Hg substituting for Sc in ScAl2N3 (P63mc) (1 in 6) was studied in AM05 (remark: doubtful: it includes the strain energy of another functional's geometry), where its substitution energy equals 6.60 eV.
A Se atom occupying a S lattice site in manganese sulfide (R-3m, #166) (sublattice concentration 1/14) was studied in DFT (LDA) (remark: doubtful: it includes the strain energy of another functional's geometry), where its substitution energy equals 0.69 eV.
A H atom occupying a N lattice site (site 3 of 3) in Hf4ZrN5 (C2/m, #12) (sublattice concentration 1/15) was studied in MACE-MPA-0 (machine-learned potential), where its substitution energy equals 3.08 eV.
A Mg atom occupying a Na lattice site in NaSrIn3P4 (P-43m, #215) (sublattice concentration 1/4) was studied in PET-OMat-S+D3(BJ) (machine-learned potential), where its substitution energy equals -1.12 eV.
A Zr atom occupying a Sc lattice site (site 2 of 2) in YScAlN3 (P1, #1) (sublattice concentration 1/4) was studied in DFT (LDA) (remark: doubtful: it includes the strain energy of another functional's geometry), where its substitution energy equals 0.12 eV.
An In atom occupying a Zn lattice site in Mg3Zn2O5 (Immm, #71) (sublattice concentration 1/10) was studied in PBEsol+D3 (remark: doubtful: it includes the strain energy of another functional's geometry), where its substitution energy equals 1.98 eV.
Within DFT (LDA), an Ag atom occupying a Sn lattice site (site 3 of 3) in CuSn3O4 (P4mm, #99) (sublattice concentration 1/12) (remark: doubtful: it includes the strain energy of another functional's geometry) is found to have a substitution energy of 2.59 eV.
Nb substituting for V in VWN2 (Pmm2) (1 in 8) was studied in DFT-PBEsol, where its substitution energy equals 0.37 eV.
Sr substituting for Ac in Ac2ZnPb (Fm-3m) (1 in 16) was studied in DFT-r2SCAN, where its substitution energy equals -0.13 eV.
Sc substituting for Ta in TaNbS3Se (P3m1) (1 in 4) was studied in PBE+D3(BJ), where its substitution energy equals -0.49 eV.
W substituting for Nb in TiNbCN (P4/mmm) (1 in 8) was studied in PET-OMAD-S (machine-learned potential), where its substitution energy equals 1.66 eV.
Within DFT (LDA), a Zn atom occupying an Al lattice site in aluminum antimonide (P3m1, #156) (sublattice concentration 1/18) (remark: doubtful: it includes the strain energy of another functional's geometry) is found to have a substitution energy of 0.68 eV.